Task: estimate the ωB97M-V//ωB97X-D3(BJ) result for the gas-phase dissociation TiF4(NH3)⁺ (in loosely held pieces) → TiF3(NH3)⁺ + F (remark: not checked against measurements).
Answer: dissociation energy (T = 0 K) 2.26 eV